DFT results

- orthorhombic AlBTa (Cmcm): r²SCAN plasma frequency 5.12 eV, rms Fermi velocity 6.18 ×10⁵ m/s, resistivity times mean free path 12.4 ×10⁻¹⁶ Ω m², lowest plasma frequency 2.99 eV, highest plasma frequency 6.15 eV, resistivity times mean free path along best axis 9.19 ×10⁻¹⁶ Ω m²
- tetragonal CoRh₆Ru (P4/mmm): r²SCAN plasma frequency 5.32 eV, rms Fermi velocity 3.97 ×10⁵ m/s, resistivity times mean free path 7.52 ×10⁻¹⁶ Ω m², lowest plasma frequency 5.26 eV, highest plasma frequency 5.35 eV, resistivity times mean free path along best axis 7.44 ×10⁻¹⁶ Ω m²
- monoclinic OPt₂Y₄ (P2₁/m): r²SCAN plasma frequency 2.18 eV, rms Fermi velocity 2.47 ×10⁵ m/s, resistivity times mean free path 28.3 ×10⁻¹⁶ Ω m², lowest plasma frequency 1.68 eV, highest plasma frequency 2.53 eV, resistivity times mean free path along best axis 21.1 ×10⁻¹⁶ Ω m²
- rhombohedral CuGa₆Zn₂ (R3): r²SCAN plasma frequency 6.94 eV, rms Fermi velocity 10.3 ×10⁵ m/s, resistivity times mean free path 11.4 ×10⁻¹⁶ Ω m², lowest plasma frequency 6.79 eV, highest plasma frequency 7.02 eV, resistivity times mean free path along best axis 11.4 ×10⁻¹⁶ Ω m²
- tetragonal Al₆AuLa (P4/mmm): r²SCAN plasma frequency 3.47 eV, rms Fermi velocity 5.99 ×10⁵ m/s, resistivity times mean free path 26.5 ×10⁻¹⁶ Ω m², lowest plasma frequency 3.12 eV, highest plasma frequency 3.64 eV, resistivity times mean free path along best axis 24.7 ×10⁻¹⁶ Ω m²
- tetragonal Rh₅Sc₄Ti (P4/mmm): r²SCAN plasma frequency 3.61 eV, rms Fermi velocity 3.81 ×10⁵ m/s, resistivity times mean free path 15.5 ×10⁻¹⁶ Ω m², lowest plasma frequency 3.58 eV, highest plasma frequency 3.69 eV, resistivity times mean free path along best axis 15.3 ×10⁻¹⁶ Ω m²
- TiTaB (Cmcm): r²SCAN plasma frequency 5.40 eV, rms Fermi velocity 3.98 ×10⁵ m/s, resistivity times mean free path 7.25 ×10⁻¹⁶ Ω m², lowest plasma frequency 3.39 eV, highest plasma frequency 7.04 eV, resistivity times mean free path along best axis 4.41 ×10⁻¹⁶ Ω m²
- monoclinic Ba₂GeSn₂ (C2/m): r²SCAN plasma frequency 2.11 eV, rms Fermi velocity 3.63 ×10⁵ m/s, resistivity times mean free path 46.2 ×10⁻¹⁶ Ω m², lowest plasma frequency 0.95 eV, highest plasma frequency 3.30 eV, resistivity times mean free path along best axis 21.5 ×10⁻¹⁶ Ω m²